Simulation summary

We ran band alignment (HSE06, as a correction to r2SCAN+rVV10) on the (001) In2MgO2Cl4 surface (space group C2/m, monoclinic) (against: CdTe) and found that its conduction-band discontinuity ΔEC with respect to CdTe (HSE06 hybrid functional) is -0.11 eV, its hole barrier height Φh from CdTe (HSE06) is 3.2 eV and its barrier height min(Φe, Φh) from CdTe at the HSE06 level is -0.11 eV.

When the (010) CuYPbS3 surface (space group Pnma, orthorhombic) (against: CdTe) is calculated with band alignment (HSE06, as a correction to r2SCAN+rVV10), the conduction-band discontinuity ΔEC with respect to CdTe (HSE06 hybrid functional) is 1.44 eV, the hole barrier height Φh from CdTe (HSE06) is -0.53 eV and the barrier height min(Φe, Φh) from CdTe at the HSE06 level is -0.53 eV.